Calculated properties

am-SiO2 with a surface concentration of 4.1 Si-CH3 moieties per nm², surface O atom (bonded to Si, and to Hf of the adsorbate; 0.5 Å below the adsorbate-free surface's top heavy atom) beside reacted HfCl4 (split into Cl3Hf (on O) and Cl (on Si)), coverage 0.69 per nm² by r²SCAN ΔSCF on r²SCAN+rVV10 geometries (remark: its lab check passed, but had no case like this; one small patch, and a learned potential made the glass; other products may be lower) → O 1s core-level binding energy (CLBE, from the surface's pre-adsorption vacuum level, aligned to one measured peak) 536.72 eV, O 1s relative binding energy (substrate line set to zero) -0.62 eV, O 1s initial-state shift vs. the substrate line 0.02 eV, final-state relaxation term in BE(O 1s) − BE(substrate O 1s) -0.64 eV
TiN(001)/m-HfO2(010)/TiN(001) stack with 7.5 extra O atoms per nm², O atom (bonded to 3 Hf at 2.04 to 2.11 Å; 2.5 Å from the defect's centre; 4.0 Å into the monoclinic HfO2(010) from the electrode's outer plane) at F on O's site (1.6 Å into the monoclinic HfO2(010) from the electrode's outer plane) in a stack by LAK ΔSCF on r²SCAN geometries (remark: atoms' shifts narrowly missed their lab check; one small model of the interface; the oxide's binding energies are probably too high) → O 1s binding energy relative to the Fermi level, calibrated to one measured line 530.73 eV
hydroxylated monoclinic ZrO2(-111), with 4.5 bridging OH per nm², surface O atom (bonded to 3 Zr, and to Zr of the adsorbate; 0.7 Å below the adsorbate-free surface's top heavy atom) beside the adsorbed product of the step (O)2Zr(C5H5)(NMe2)* + H2O → (O)2Zr(C5H5)(OH)* + HNMe2 (earlier: ZrCp(NMe2)3 binds at O-H and loses NMe2 as HNMe2, then the grafted group loses NMe2 as HNMe2 to another O-H), coverage 0.75 per nm² by HSE06 ΔSCF on r²SCAN+rVV10 geometries (remark: its lab check passed, but had no case like this; the product may have lower forms) → O 1s core-level binding energy (CLBE, from the surface's pre-adsorption vacuum level, aligned to one measured peak) 534.68 eV, O 1s relative binding energy (substrate line set to zero) 0.05 eV
Mo(110)-(2×1) with 0.5 ML of O in threefold hollow sites, surface O atom (bonded to 3 Mo, and to Si of the adsorbate; 0.3 Å above the adsorbate-free surface's top heavy atom) beside reacted SiMe3Cl (split into C3H9Si (on O) and Cl (on Mo)), coverage 0.89 per nm² by r²SCAN ΔSCF on r²SCAN+rVV10 geometries (remark: its lab check passed, but had no case like this; other products may be lower) → O 1s binding energy (referenced to the Fermi level, calibrated to one measured line) 531.28 eV
hydroxyl-covered (0001) face of alpha-Al2O3 bearing 15.3 bridged OH groups per square nanometre, surface O atom (bonded to H and 2 Al, and to Hf of the adsorbate; donating 2 H bonds to O; level with the adsorbate-free surface's top heavy atom) beside the adsorbed product of the step O-H* + HfBr4 → O-HfBr3* + HBr, coverage 0.73 per nm² by r²SCAN ΔSCF on r²SCAN+rVV10 geometries (remark: its lab check passed, but had no case like this; the product may have lower forms) → O 1s core-level binding energy (CLBE, from the surface's pre-adsorption vacuum level, aligned to one measured peak) 536.31 eV, O 1s relative binding energy (substrate line set to zero) 2.07 eV, O 1s initial-state shift vs. the substrate line 1.76 eV, final-state relaxation term in BE(O 1s) − BE(substrate O 1s) 0.31 eV
Ir(111), with a quarter layer of O in fcc hollows (2×2), surface O atom (bonded to Ir, and to C of the adsorbate; 0.8 Å above the adsorbate-free surface's top heavy atom) beside intact adsorbed pyrrole, coverage 0.98 per nm² by r²SCAN ΔSCF on r²SCAN+rVV10 geometries (remark: its lab check passed, but had no case like this; a bond of the surface opens) → O 1s binding energy (referenced to the Fermi level, calibrated to one measured line) 530.07 eV
AlN(0001), with NH2 on three in four of the top Al atoms and NH3 on the rest, O atom (in CHO2, which has no bond to the surface; bonded to C; accepting 2 H bonds from N; one of 2 alike) of reacted HCOOH (split into CHO2 (with no bond to the surface) and H (on N)), coverage 1.00 per nm² by PBEsol ΔSCF on r²SCAN+rVV10 geometries (remark: its lab check passed, but had no case like this; the slab has an unscreened polarization field; the slab's own field lowers the top's lines by roughly 0.55 eV against the substrate's; other products may be lower) → O 1s core-level binding energy (CLBE, from the surface's pre-adsorption vacuum level, aligned to one measured peak) 534.90 eV
bare, unpassivated (001) surface of the C54 polymorph of TiSi2, O atom (bonded to Si and Ti of the surface; one of 2 alike) of reacted O3 (split into 3 × O (on Si and Ti)), coverage 0.64 per nm² by r²SCAN ΔSCF on r²SCAN+rVV10 geometries (remark: its lab check passed, but had no case like this; the thin slab distorts; the surface is metastable, as it has a lower form; other products may be lower) → O 1s binding energy (referenced to the Fermi level, calibrated to one measured line) 530.22 eV
adsorbate-free cubic-phase TaN(100) with structural distortion, O atom (bonded to C, and to Ta of the surface; O-C 1.28 Å, O-surface Ta 2.10 Å; one of 2 alike) of intact adsorbed Mo(CO)6, coverage 0.65 per nm² by PBEsol ΔSCF on r²SCAN+rVV10 geometries (remark: its lab check passed, but had no case like this; the thin slab distorts; the surface is metastable, as it has a lower form; the slab is probably too thin, so it may be 0.4 eV off) → O 1s binding energy (referenced to the Fermi level, calibrated to one measured line) 531.74 eV
Ru(0001)-p(2×2)-O (θ = 1/4, hcp sites), O atom (bonded to O, and to 2 Ru of the surface) of intact adsorbed O3, coverage 0.99 per nm² by r²SCAN ΔSCF on r²SCAN+rVV10 geometries (remark: at best metastable, as a reacted form is lower) → O 1s binding energy (referenced to the Fermi level, calibrated to one measured line) 531.15 eV
clean (110) face of GeO2 in the rutile structure by r²SCAN ΔSCF on r²SCAN+rVV10 geometries (remark: its lab check passed, but had no case like this) → E_B(O 1s) (interior site ~6 Å deep, E_vac = 0, calibrated to one experimental line) 538.00 eV
metal-insulator-metal stack (amorphous SiO2, TiN(001) electrodes, O excess of 1.7 atoms/nm²), O atom (bonded to 2 Si at 1.71 Å and 1 Ti at 2.19 Å; 2.1 Å into the amorphous SiO2 from the electrode's outer plane) in a stack by r²SCAN ΔSCF (remark: atoms' shifts narrowly missed their lab check; one small model of the interface; the oxide's binding energies are probably too high) → O 1s binding energy relative to the Fermi level, calibrated to one measured line 532.73 eV
hydroxylated monoclinic HfO2(-111) surface (2.3 terminal OH/nm², 2.3 bridging OH/nm²), surface O atom (bonded to Hf, and to Si of the adsorbate; accepting an H bond from O; level with the adsorbate-free surface's top heavy atom) beside the adsorbed product of the step O-H* + Si(nPr)(OMe)3 → O-Si(nPr)(OMe)2* + MeOH, coverage 0.76 per nm² by HSE06 ΔSCF on r²SCAN+rVV10 geometries (remark: its lab check passed, but had no case like this; the product may have lower forms) → O 1s core-level binding energy (CLBE, from the surface's pre-adsorption vacuum level, aligned to one measured peak) 535.07 eV, O 1s relative binding energy (substrate line set to zero) -0.13 eV
bare Si(100), with buckled dimers (p(2×2)), O atom (bonded to C, and to Si of the surface) of intact adsorbed CO2, coverage 0.85 per nm² by HSE06 ΔSCF on r²SCAN+rVV10 geometries → O 1s core-level binding energy (CLBE, from the surface's pre-adsorption vacuum level, aligned to one measured peak) 536.43 eV
amorphous InGaZnO4 with 6.9 OH groups/nm², O atom (bonded to Mo; accepting an H bond from O) of intact adsorbed MoO2Cl2, coverage 0.86 per nm² by HSE06 ΔSCF on r²SCAN+rVV10 geometries (remark: its lab check passed, but had no case like this; one small patch, and a learned potential made the glass; the surface is metastable, as it has a lower form; partly dissociated, with a bond stretched by over 18%; at best metastable, as a reacted form is lower; a bond of the surface opens) → O 1s core-level binding energy (CLBE, from the surface's pre-adsorption vacuum level, aligned to one measured peak) 535.78 eV, O 1s relative binding energy (substrate line set to zero) 1.25 eV
pristine NiAl (110) facet, O atom (bonded to C and Si, and to Al of the surface; O-C 1.45 Å, O-Si 1.74 Å, O-surface Al 2.07 Å) of intact adsorbed Si(OEt)4, coverage 1.08 per nm² by RPBE ΔSCF on r²SCAN+rVV10 geometries (remark: its lab check passed, but had no case like this; partly dissociated, with a bond stretched by over 18%) → O 1s binding energy (referenced to the Fermi level, calibrated to one measured line) 532.47 eV